1. clean Cu(111) + 13.7 H/nm², recoil ejection of Cu from the surface, kick along the outward normal to the Cu atom, which has 9 Cu-Cu and 3 Cu-H bonds to the surface and lies 0.79 Å below the highest atom, 0.66 nm² cell at 0 K, one trajectory after a recoil of 5.653 eV: r2SCAN molecular dynamics force pulling the Cu back (at 13.95 fs) 0.98 eV/Å, force pulling the Cu back (at 24.95 fs) 1.26 eV/Å, force pulling the Cu back (at 40.35 fs) 1.81 eV/Å, force pulling the Cu back (at 55.75 fs) 2.33 eV/Å, force pulling the Cu back (at 73.35 fs) 2.10 eV/Å, force pulling the Cu back (at 97.55 fs) 1.47 eV/Å